Compound & Space group & Method & Calculated density [g/cc] & Average nearest-neighbor distance [Å] & Cell parameter a [Å] & c-axis lattice parameter [Å] & Average distance from Co to its 13 nearest neighbors [Å] & Average distance from Ir to its 13 nearest neighbors [Å] \\
\hline
Co$_7$IrGe$_8$ (cobalt iridium germanide) & R3, No. 146 & r2SCAN & 9.919 & 2.349 & 6.553 & 16.01 & 2.643 & 2.689 \\